First-principles data

According to LDA, NbRh3 (space group Pm-3m) has a density of states within about 0.2 eV of the Fermi level of 0.598 states/eV per atom and a mean Fermi velocity of 5.075 10⁵ m/s.
At the GGA-PBE level, trigonal AlGa2P3 (space group #156) shows a lowest optical phonon at the zone centre (negative if imaginary) of 72.02 cm⁻¹.
According to GGA-PBE, hexagonal SnGaFe6 (space group #187) (AFM stacking of FM (0001) layers) has a lattice constant a of 5.213 Å, a lattice constant c of 4.357 Å, a density of 8.476 g/cm³ and a mean distance to the nearest neighbour of 2.514 Å.
At the PET-OMat-S (machine-learned potential) level, monoclinic InAl5Sb4As2 (space group #8) (remark: without LO-TO splitting) shows a highest zone-center phonon frequency of 345 cm-1.
According to GGA-PBE, a two-dimensional crystal of ReMoSe4 (uniaxial strain ε_yy = -0.8%, y in-plane and ⊥ shortest lattice vector) has a lattice constant a of 3.249 Å, a lattice constant b of 5.740 Å, a mean distance to the nearest neighbour of 2.522 Å, a height between the outermost atoms of 3.584 Å, a shortest distance from Mo to its first shell of neighbours of 2.544 Å and a longest distance from Mo to its first shell of neighbours of 2.599 Å.
According to PET-OMAD-S (machine-learned potential), ZnTiBi2 (space group P3m1) (+2.4% biaxial strain in the (0001) plane) has a volume of 27 Å³/atom.
According to GGA-PBEsol, tetragonal TiNbSr2O6 (space group #123) has a density of states within about 0.2 eV of the Fermi level of 0.189 states/eV per atom, a shear modulus (Hill average) of 104.2 GPa, a Young's modulus (Hill average) of 263.4 GPa, a Poisson's ratio (Hill average) of 0.265, a longitudinal speed of sound in a polycrystal of 7.682 km/s and a transverse speed of sound in a polycrystal of 4.347 km/s.
According to GGA-PBEsol, trigonal Ga2PSb (space group #156) has a volume of 24 Å³/atom.
At the LDA level, trigonal Ta2Zn4O9 (space group #165) (+3% (10-10) biaxial strain) (remark: doubtful) shows a hole mass (harmonic mean over directions) of 1.494 m_e and an energy relative to the unstrained cell of 14.79 meV/atom.
At the GGA-PBEsol level, Tl2Y2S3O (space group Pm) shows a shortest distance from Y to its first shell of neighbours of 2.173 Å and a longest distance from Y to its first shell of neighbours of 2.236 Å.
According to GGA-PBE, trigonal SiGe11 (space group #156) has a density of 4.847 g/cm³, a mean distance to the nearest neighbour of 2.476 Å, a lattice constant a of 4.045 Å, a lattice constant c of 20.00 Å and a mean distance from the Si site to its 4 nearest neighbours of 2.459 Å.
At the MACE-MPA-0 (machine-learned potential) level, rhombohedral Ga2NAs (space group #160) (-0.75% [1-100] uniaxial strain) shows a volume of 17 Å³/atom.